Computed values

Within r²SCAN, the BaAg2BiAs (100) surface (space group P4/nmm) (7.0 Å thin film) is found to have an E_surf of 0.62 J/m².

Within vdW-DF-C09, the YScIr (001) surface (space group Pnma) (8.6 Å thin film) (remark: doubtful: it includes the strain energy of another functional's geometry) is found to have an E_surf of 1.55 J/m².

Within r²SCAN+D3(BJ), the CdSnZnO3 (010) surface (space group P21/m) (4.4 Å thin film) is found to have an E_surf of 0.75 J/m².

the TiCu2 (100) surface (space group Cmcm) (7.9 Å thin film) was studied in PBEsol, where its E_surf equals 2.35 J/m².

Within r²SCAN, the PbZrO3 (010) surface (space group P21/c) (11.1 Å thin film) is found to have an E_surf of 0.88 J/m².

Within HSE06, the Pd2Ni6N (111) surface (space group Fm-3m) (4.2 Å thin film) (remark: doubtful: it includes the strain energy of another functional's geometry) is found to have an E_surf of 1.73 J/m².

the SrCa2Zn3 (110) surface (space group P4/mmm) (7.8 Å thin film) was studied in MACE-MPA-0 (machine-learned potential), where its E_surf equals 0.53 J/m².

the MgHfBi (100) surface (space group P4/nmm) (4.3 Å thin film) was studied in HISS+SOC (remark: doubtful: it includes the strain energy of another functional's geometry), where its E_surf equals 1.17 J/m².

the CaAg2Zn2 (100) surface (space group I4/mmm) (4.2 Å thin film) was studied in r²SCAN, where its E_surf equals 0.89 J/m².

Within r²SCAN, the CuBSe2 (010) surface (space group Pna21) (3.7 Å thin film) is found to have an E_surf of 0.25 J/m².

Within WC, the BaAuBiSe3 (100) surface (space group P21/m) (8.4 Å thin film) (remark: doubtful: it includes the strain energy of another functional's geometry) is found to have an E_surf of 0.45 J/m².

the Ni6Zn2N (111) surface (space group Fm-3m) (16.6 Å thin film) was studied in BEEF-vdW (remark: doubtful: it includes the strain energy of another functional's geometry), where its E_surf equals 1.66 J/m².

the VMn2Co (110) surface (space group Fm-3m) (4.0 Å thin film) was studied in LDA (remark: doubtful: it includes the strain energy of another functional's geometry), where its E_surf equals 3.24 J/m².

Within AM05, the (110) surface of rock-salt ZrN (space group Fm-3m) (9.7 Å film) is found to have an E_surf of 2.87 J/m².

Within r²SCAN+SOC, the (10-10) surface of Sr2Pt3Zn6 (space group P-62m) (13.3 Å film) (remark: doubtful: it includes the strain energy of another functional's geometry) is found to have an E_surf of 0.97 J/m².

the RuTlF6 (11-20) surface (space group R-3m) (11.6 Å thin film) was studied in r²SCAN, where its E_surf equals 0.10 J/m².